Computed values

FeNiMn12Pd2 (Amm2); r2SCAN (remark: doubtful: it includes the strain energy of another functional's geometry); enthalpy of mixing ΔH_mix from the Pmm2 end members FeMn₆Pd and NiMn₆Pd: 47.15 meV per atom